Calculated properties

[r2SCAN+rVV10] Nd2NCl3 (#60): K0 = 45 GPa
[r²SCAN] BePt2Ta (#123): K0 = 249 GPa
[GGA-PBEsol] CuNbO3 (C2/m): K0 = 46 GPa
[r²SCAN] Al31BN32 (P-43m): K0 = 213 GPa
[r²SCAN] Ta2ZrC (#65): K0 = 188 GPa
[r2SCAN+rVV10] SnLi2I6 (#163): K0 = 19 GPa
[r2SCAN+rVV10] Zr3GeTe3 (#160): K0 = 50 GPa
[r²SCAN] Rh3CaB2 (#191): K0 = 207 GPa
[r²SCAN] Cd4Au2K (#136): K0 = 54 GPa
[GGA-PBEsol] Hf2SnC MAX phase (P63/mmc): K0 = 149 GPa [measured: bulk modulus = 169 GPa (MAX phase)]
[GGA-PBEsol] Cu15CdGa4 (P4/mmm): K0 = 148 GPa
[r2SCAN+rVV10] BiSn (#119): K0 = 54 GPa